Calculated properties

La2FePd3As4 in C222, orthorhombic by PBEsol (remark: not the ground state) => density of states within about 0.4 eV of the Fermi level 0.561 states/eV per atom, spin polarisation near the Fermi level -29.10 %, largest spin moment on one atom 2.077 μB